Calculated properties

Crystal, Space group, Method, Total magnetic moment per atom [μB per atom]
Tl8Ti8W7TeO40F8, C2, r²SCANh, 0.0